DFT results

crystal & system & theory & remark & quadrupole coupling C_Q of ¹⁷O [MHz] & field-gradient asymmetry η \\
\hline
amorphous InGaZnO4 & O atom (bonded to 1 Ga and 3 Zn; 1.97 Å from the defect) at interstitial H (charge +1; as a hydroxyl; nearest metals Zn at 2.3 Å, In at 2.5 Å, In at 2.6 Å, Ga at 2.8 Å and Zn at 3.0 Å) & DFT (r2SCAN) & such values missed their lab check; a learned potential made the glass; the sign means little, as η is near 1 & -3.65 & 0.94 \\